crystal; system; functional; remark; binding energy of the occupied level numbered 6 from the HOMO, degenerate sets counted once [eV]; binding energy of the occupied level numbered 7 from the HOMO, degenerate sets counted once [eV]
gaseous PH2Br; name: bromophosphine; G0W0@ωB97X-D3(BJ)//ωB97X-D3(BJ); not checked against measurements; 20.5; 24.9
gaseous HOF; name: hypofluorous acid; G0W0@ωB97X-D3(BJ)//ωB97X-D3(BJ); not checked against measurements; 31.6; 39.7